First-principles data

Compound; Symmetry; System; Theory; Result
Sc4Rh2CuZn; R-3m; neutral zinc-site vacancy (V_Zn), supercell of 32 atoms; r²SCAN; "average outward displacement of the defect's nearest neighbors -0.071 angstrom; max. displacement of host atoms 0.079 angstrom"
Ba2AgAuAs2; P-6m2; -; PET-OMat-S (machine-learned potential); V/N 28.4 Å^3/atom